DFT results

HSE06 fit to orders run on Mg3NiO4 [Pm-3m], transition: Néel finished: mean-field Néel temperature T_N from HSE06 energy mapping = 481 K, Curie–Weiss temperature Θ_CW from a spin-model fit to HSE06 energies of magnetic orders = -546 K, spin-wave bandwidth (HSE06, total-energy mapping) = 123 meV, spin-wave velocity (HSE06, total-energy mapping) = 45.0 km s⁻¹
HSE06 fit to orders run on MnIrO4 [I4_1md], transition: Néel finished: mean-field Néel temperature T_N from HSE06 energy mapping = 281 K, Curie–Weiss temperature Θ_CW from a spin-model fit to HSE06 energies of magnetic orders = -302 K, spin-wave bandwidth (HSE06, total-energy mapping) = 129 meV, spin-wave velocity (HSE06, total-energy mapping) = 18.4 km s⁻¹